{"compound": "amorphous SiO2 with 4.1 OH/nm²", "system": "reaction O-H* + WCl5 → O-WCl4* + HCl at a full inhibitor layer of acetic acid (bound by AcOH + OH* → C2H3O2* + H2O; 3.4 per nm²), less one molecule per cell,, 1.45 nm² cell, gas at 10 Pa", "method": "transition-state theory on optB88-vdW//r2SCAN+rVV10", "remark": "not checked against measurements; an unconfirmed saddle; one patch of a glass that a learned potential made; the slab has a lower form; with estimated vibrations", "Arrhenius activation energy of the reaction from the adsorbed state (400 °C) [eV]": 1.23, "log10 of the rate constant of the reaction from the adsorbed state in s⁻¹ (400 °C)": 4.0, "log10 of the reaction probability per collision (400 °C)": -4.3}
{"compound": "a-Si3N4 with 4.3 NH2/nm² and 4.3 NH/nm²", "system": "reaction Mo(CO)6 → Mo(CO)5* + CO at a full inhibitor layer of butylamine (bound by BuNH2 → C4H11N*; 1.7 per nm²), 1.16 nm² cell, gas at 10 Pa", "method": "transition-state theory on ωB97M-V//r2SCAN+rVV10", "remark": "not checked against measurements; its edge-sharing tetrahedra may be unusually reactive; one patch of a glass that a learned potential made; the reference layer relaxed to a lower form; the slab has a lower form; with estimated vibrations", "Arrhenius activation energy of the reaction from the adsorbed state (250 °C) [eV]": 1.09, "log10 of the rate constant of the reaction from the adsorbed state in s⁻¹ (250 °C)": 2.0, "log10 of the reverse rate constant in s⁻¹ (250 °C)": 4.1, "Arrhenius activation energy of desorption of the gaseous product (250 °C) [eV]": 0.16, "log10 of the rate constant of desorption of the gaseous product in s⁻¹ (250 °C)": 12.8, "log10 of the reaction probability per collision (250 °C)": -9.2}
{"compound": "amorphous HfO2 with 6.7 OH/nm²", "system": "reaction O-H* + HfCl4 → O-HfCl3* + HCl at a full inhibitor layer of iodoethane (bound by EtI → C2H5* + I*; 1.7 per nm²), less one molecule per cell,, 1.19 nm² cell, gas at 10 Pa", "method": "transition-state theory on r2SCAN+rVV10", "remark": "not checked against measurements; one patch of a glass that a learned potential made; with estimated vibrations", "Arrhenius activation energy of the reaction from the adsorbed state (250 °C) [eV]": 1.52, "log10 of the prefactor of the reaction from the adsorbed state in s⁻¹ (250 °C)": 13.1, "log10 of the rate constant of the reaction from the adsorbed state in s⁻¹ (250 °C)": -1.5, "log10 of the reverse rate constant in s⁻¹ (250 °C)": 5.3, "Arrhenius activation energy of desorption of the gaseous product (250 °C) [eV]": 0.52, "log10 of the prefactor of desorption of the gaseous product in s⁻¹ (250 °C)": 14.2}
{"compound": "NH-functionalized TiN(111) with all sites of the next N plane taken by NH", "system": "reaction N-H* + SiMe3(NMe2) → N-SiMe3* + HNMe2 (SiMe3(NMe2) = (dimethylamino)trimethylsilane), 0.93 nm² cell, gas at 10 Pa", "method": "transition-state theory on optB88-vdW//r2SCAN+rVV10", "remark": "r2SCAN+rVV10 missed its lab check on sticking probabilities", "Arrhenius activation energy of the reaction from the adsorbed state (250 °C) [eV]": 2.61, "log10 of the rate constant of the reaction from the adsorbed state in s⁻¹ (250 °C)": -15.9, "log10 of the reverse rate constant in s⁻¹ (250 °C)": -15.8, "log10 of the reaction probability per collision (250 °C)": -27.0}
{"compound": "amorphous Al2O3 with 7.2 OH/nm²", "system": "reaction [C6H6N]* + Mo(MeCp)(CO)2(NO) → [C6H6N]Mo(MeCp)(CO)(NO)* + CO (Mo(MeCp)(CO)2(NO) = dicarbonyl(methylcyclopentadienyl)(nitrosyl)molybdenum) at a full inhibitor layer of aniline (bound by aniline + OH* → C6H6N* + H2O; 4.5 per nm²), 1.11 nm² cell, gas at 10 Pa", "method": "transition-state theory on HSE06-D3(BJ)//r2SCAN+rVV10", "remark": "not checked against measurements; from a constrained structure, not a true saddle; one patch of a glass that a learned potential made; the slab has a lower form; with estimated vibrations", "Arrhenius activation energy of the reaction from the adsorbed state (250 °C) [eV]": 4.90, "log10 of the rate constant of the reaction from the adsorbed state in s⁻¹ (250 °C)": -35.9, "log10 of the reaction probability per collision (250 °C)": -48.7}
{"compound": "clean tungsten (110) surface", "system": "reaction Hf(NMe2)4 → C8H23HfN4* + H* (by C-H scission; Hf(NMe2)4 = tetrakis(dimethylamido)hafnium) at a full inhibitor layer of methoxytrimethylsilane (bound by SiMe3(OMe) → SiC4H11O* + ½ H2; 2.7 per nm²), less one molecule per cell,, 1.48 nm² cell, gas at 10 Pa", "method": "transition-state theory on rev-vdW-DF2//r2SCAN+rVV10", "remark": "not checked against measurements; its electronic state is in doubt; with estimated vibrations", "Arrhenius activation energy of the reaction from the adsorbed state (250 °C) [eV]": 0.55, "log10 of the rate constant of the reaction from the adsorbed state in s⁻¹ (250 °C)": 3.3}